[r2SCAN+rVV10] CaYTeSe (space group R3m): average DOS within approximately ±0.2 eV of the Fermi level = 0.399 states/eV per atom, mean Fermi velocity ⟨vF⟩ = 5.707 10⁵ m/s
[HSE12s] ZrV3C4 (space group R-3m), (11-20) surface plane, 7.5 Å thick film: average DOS within approximately ±0.2 eV of the Fermi level = 0.334 states/eV per atom
[HSE06] PtAg3Zn4, slab model of the (110) surface, thickness ≈ 8 Å: average DOS within approximately ±0.2 eV of the Fermi level = 0.291 states/eV per atom
[r²SCAN] Sc3FeIn3Ge2 (space group P-62m), (10-10) surface plane, 12.2 Å thick film: average DOS within approximately ±0.2 eV of the Fermi level = 0.545 states/eV per atom
[r2SCAN+SOC] TiTa8 (space group I4/mmm): average DOS within approximately ±0.2 eV of the Fermi level = 1.484 states/eV per atom
[HSE06] LaAg2Al2 (space group I4/mmm), (100) surface plane, 4.5 Å thick film: average DOS within approximately ±0.2 eV of the Fermi level = 0.677 states/eV per atom
[GGA-PBEsol] TiFeSi (space group Pnma), (010) surface plane, 9.7 Å thick film: average DOS within approximately ±0.2 eV of the Fermi level = 0.781 states/eV per atom, spin polarization near the Fermi level = -8.03 %, largest atomic spin magnetic moment = 1.367 Bohr magnetons
[GAM] Ta6VFe (space group I4/mmm), (100) surface, 4.5 Å film: average DOS within approximately ±0.2 eV of the Fermi level = 1.529 states/eV per atom